First-principles data

Compound & System & Method & Remark & Result \\
\hline
polar Pca2₁ phase of Hf₀.₅Zr₀.₅O₂ with 6.25 cat.% Si & (001) film at -3% biaxial strain, one quasi-random Hf15Zr15Si2O64 cell, single domain, axis 1 the long one and 3 along the polarization as counted from fluorite & DFT (LDA) & not checked against measurements; functionals disagree widely & piezoelectric constant d33,f of a clamped film (along its normal) -0.96 pm/V \\
wurtzite AlN containing 8.33 at.% indium relative to total cations & (0001) film at -3% biaxial strain, one quasi-random Al44In4N48 cell, single domain & DFT (LDA) & the same calculation in r2SCAN+rVV10 missed its lab check & piezoelectric constant d33,f of a clamped film (along its normal) 2.37 pm/V \\
Zn-Ti co-doped wurtzite AlN with 8.33% Zn and 8.33% Ti on the cation sites & (0001) film at -1% biaxial strain, one quasi-random Al40Zn4Ti4N48 cell, single domain & DFT (LDA) & the same calculation in r2SCAN+rVV10 missed its lab check & piezoelectric constant d33,f of a clamped film (along its normal) 4.80 pm/V \\
polar orthorhombic (space group No. 29) Hf₀.₅Zr₀.₅O₂ co-substituted with Al (6.25% of cation sites) and Sc (6.25% of cation sites) plus compensating O-site vacancies (3.12% of O sites) & stress-free, one quasi-random Hf14Zr14Al2Sc2O62 cell, single domain, axis 1 the long one and 3 along the polarization as counted from fluorite & DFT-HSE06 & not checked against measurements; a more distorted form of the stress-free polar phase is lower & piezoelectric constant d33,f of a clamped film (along c) -6.59 pm/V \\